Simulation summary

Q: What does r²SCAN+rVV10 give for SrAg2NpBr8 [No. 2]?
A: The enthalpy of formation is -1.4 eV atom⁻¹.

Q: What does r2SCAN meta-GGA give for HfTa4Nb2 [No. 40]?
A: The enthalpy of formation is 0.1 eV atom⁻¹.

Q: What does r2SCAN meta-GGA give for NaCuPS4 [No. 140]?
A: The enthalpy of formation is -0.6 eV atom⁻¹.

Task: estimate the r2SCAN meta-GGA result for AgMg5S6 [C2/m].
Answer: enthalpy of formation -1.3 eV atom⁻¹

Q: What does r²SCAN+rVV10 give for TlCaSBr [R3m]?
A: The enthalpy of formation is -1.7 eV atom⁻¹.

Q: What does r2SCAN meta-GGA give for Mg3Ag4Al2 [No. 12]?
A: The enthalpy of formation is -0.1 eV atom⁻¹.

Task: estimate the r2SCAN meta-GGA result for EuFe2P2 [No. 139].
Answer: enthalpy of formation -0.8 eV atom⁻¹

Q: What does r2SCAN meta-GGA give for TaMnRu2 [No. 123]?
A: The enthalpy of formation is -0.4 eV atom⁻¹.

Q: What does r2SCAN meta-GGA give for Hf3NiGe3 [No. 12]?
A: The enthalpy of formation is -0.7 eV atom⁻¹.

Q: What does r²SCAN+rVV10 give for Ca3Br5Cl [No. 65]?
A: The enthalpy of formation is -2.4 eV atom⁻¹.

Task: estimate the r²SCAN+rVV10 result for Ca6Sb2AsP [No. 14].
Answer: enthalpy of formation -1.3 eV atom⁻¹

Task: estimate the r²SCAN+rVV10 result for CsHgCl2 [No. 139].
Answer: enthalpy of formation -1.5 eV atom⁻¹

Task: estimate the r²SCAN+U result for Ba3LaFe2O9 [No. 164].
Answer: enthalpy of formation -2.5 eV atom⁻¹

Task: estimate the r2SCAN meta-GGA result for Y4TiRh5 [No. 123].
Answer: enthalpy of formation -0.8 eV atom⁻¹

Q: What does r²SCAN+rVV10 give for K2SmYS4 [P2/m]?
A: The enthalpy of formation is -2.2 eV atom⁻¹.

Task: estimate the r²SCAN+rVV10 result for CeSc2Br6 [No. 12].
Answer: enthalpy of formation -1.8 eV atom⁻¹